DFT results

With r2SCAN on HSE06 geometries, we obtain for Ba on Hf's site next to interstitial Cu in monoclinic HfO2 [P21/c] (charge 0, spin 1/2, about C1 symmetry, nucleus: O with 1 Cu at 1.93 Å and 3 Hf at 2.13 to 2.21 Å, 1.93 Å from the atom with the most spin) (remark: in a test radical the isotropic part was over 25% off the all-electron value) a ¹⁷O A_iso of -38.6 MHz and a ¹⁷O anisotropic hfi parameter (A∥ − a)/2 of -19.6 MHz.